Computed values

We ran HSE06 on r2SCAN+rVV10 geometries on charge-compensated Mg-doped tetragonal ZrO$_2$ (P42/nmc) with Mg on 3.12% of cation sites and vacancies on 1.56% of O sites (clamped to the polar phase's (111) plane at +1% biaxial strain, in its own lowest orientation, one quasi-random Zr31MgO63 cell) (remark: not checked against measurements) and found that its highest filled level relative to the polar Pca21 film's (aligned at the anions) is -0.15 eV and its lowest empty level relative to the polar Pca21 film's (aligned at the anions) is 0.32 eV.